Calculated properties

At the r2SCAN+rVV10 level, an unsupported 12-cation-layer (001) slab cleaved from ferroelectric o-HfO$_2$ (Pca21) (polar c axis, F⁻ adsorption on the positive face and F-for-O substitution on the negative face, 1 of each per 26 Å² surface cell) (remark: not checked against measurements) shows an eff. coordination no., cation layer 7 from the positive-polarization side of 6.8, an eff. coordination no., cation layer 8 from the positive-polarization side of 6.8, an eff. coordination no., cation layer 9 from the positive-polarization side of 6.8, an eff. coordination no., cation layer 10 from the positive-polarization side of 6.8, an eff. coordination no., cation layer 11 from the positive-polarization side of 6.7 and an eff. coordination no., cation layer 12 from the positive-polarization side of 5.8.
At the r2SCAN+rVV10 level, a substrate-free Hf$_{0.5}$Zr$_{0.5}$O$_2$ film 12 cation layers thick, cut parallel to the (100) plane of the tetragonal P42/nmc crystal (indices based on a 3.6 × 3.6 × 5.2 Å unit cell, layered Hf/Zr ordering, bare surfaces) (remark: not checked against measurements; it may have no barrier to the lower form; only metastable) shows an ECoN in cation layer 7 (numbered from the side with the higher vacuum level) of 6.7, an ECoN in cation layer 8 (numbered from the side with the higher vacuum level) of 6.3, an ECoN in cation layer 9 (numbered from the side with the higher vacuum level) of 6.6, an ECoN in cation layer 10 (numbered from the side with the higher vacuum level) of 6.1, an ECoN in cation layer 11 (numbered from the side with the higher vacuum level) of 6.6 and an ECoN in cation layer 12 (numbered from the side with the higher vacuum level) of 5.6.